Calculated properties

With r2SCAN+rVV10, we obtain for NaLiHgGe [P2₁/m, no. 11] a density of 5.70 g/cm³, an energy above competing phases of 111 meV/atom, a cohesive energy of 2.07 eV/atom and a states at Fermi level of 0.16 per eV per atom. Calculations on La₂CuFeO₆ [Pmn2₁, no. 31] with r2SCAN+U yield an energy of formation of -2.57 eV/atom. Calculations on CaNiIn₂O₅ [Cmcm, no. 63] with r2SCAN+U yield an energy of formation of -2.07 eV/atom. Experiment gives CsAuBr3 (I4/mmm) an optical gap of 1.6 eV (distorted perovskite, optical reflectivity). With r2SCAN+rVV10, we obtain for tetragonal CsAuBr3 perovskite [I4/mmm] a calculated band gap of 0.42 eV. Calculations on Os₂TaAl [P3̄m1, no. 164] with r2SCAN meta-GGA yield a bulk modulus of 284 GPa. Calculations on ZrTiVO6 [P212121] with r2SCAN+U yield a net moment of 0.11 μB/atom. Calculations on AlCr₄SiS₈ [Pmc2₁, no. 26] with r2SCAN+U yield a volume of 19.2 Å³/atom. Calculations on the (0001) surface of HSi₂O₃F₃ [P3, no. 143] with r2SCAN meta-GGA yield a surface energy of 0.19 J/m2. With diffusion Monte Carlo on cohesion (with LDA's fixed nodes, against r2SCAN), we obtain for Ba₂MgC₆O₆N₆ [R3̄, no. 148] a correction by diffusion Monte Carlo to the cohesive energy of -0.08 eV per atom. With r2SCAN meta-GGA, we obtain for CaTaWC [Cmcm, no. 63] a volume of 19.5 Å³/atom. Calculations on MgFeGa [Pmma] with r2SCAN meta-GGA yield a density of 5.35 g/cm³, an energy above competing phases of 41 meV/atom, a cohesive energy of 3.18 eV/atom and a states at Fermi level of 0.36 per eV per atom. When ErMn2Ge2 (I4/mmm) is measured, the ordered moment is 7.7 μB (for Er). Calculations on ErMn2Ge2 [I4/mmm] with r2SCAN meta-GGA (remark: 4f moments left out) yield a largest atomic moment of 3.48 μB, a magnetisation of 0.00 T, a size of the spin polarisation at Fermi level of 0.00 % and a lead of parallel spins over the best other order of -50 meV per magnetic atom. Calculations on the (110) surface of ZrFe2Co6Al3 [Immm] with r2SCAN meta-GGA yield a work function of 3.91 eV. With r2SCAN meta-GGA, we obtain for FeGe₂As [R3m, no. 160] a net moment of 0.00 μB/atom. With G0W0@HSE06, we obtain for Al₅N₆ [Imm2, no. 44] a least direct gap by G0W0 from HSE06 of 2.86 eV and an excess of the least direct gap over the band gap by G0W0 from HSE06 of 0.12 eV. With HSE06 hybrid DFT, we obtain for MgIr₂Si₄O₁₂ [P1̄, no. 2] a calculated least direct gap of 3.77 eV. With r2SCAN meta-GGA, we obtain for Al₃Sn₂F₁₇ [P1̄, no. 2] a mean voltage with Li down to 1.5 V of 3.15 V, a capacity for Li down to 1.5 V of 334 mAh/g and a change of volume with Li down to 1.5 V of 11 %. Calculations on Cu₂SeO₆ [P1̄, no. 2] with r2SCAN+rVV10 (remark: the magnetic order is undecided) yield a largest atomic moment of 0.62 μB, a magnetisation of 0.00 T and a lead of parallel spins over the best other order of -23 meV per magnetic atom. Calculations on BaVC [P4/nmm, no. 129] with r2SCAN meta-GGA yield an energy of formation of -0.31 eV/atom. Calculations on UNb₃ [P2₁/m, no. 11] with r2SCAN meta-GGA (remark: the magnetic order is undecided) yield a largest atomic moment of 0.52 μB, a magnetisation of 0.02 T, a size of the spin polarisation at Fermi level of 1 % and a lead of parallel spins over the best other order of 0.0 meV per magnetic atom. Calculations on TaW2Ge [P4/nmm] with r2SCAN meta-GGA yield an energy of formation of -0.01 eV/atom. Calculations on Ca₃ZrO₅ [C2/m, no. 12] with r2SCAN meta-GGA yield a density of 3.66 g/cm³, an energy above competing phases of 72 meV/atom and a cohesive energy of 6.27 eV/atom. Calculations on CuIrO2 [R-3m] with r2SCAN meta-GGA yield a volume of 12.2 Å³/atom. With r2SCAN meta-GGA, we obtain for the (10-11) surface of Cr2UO6 [P-31m] a surface energy of 1.43 J/m2.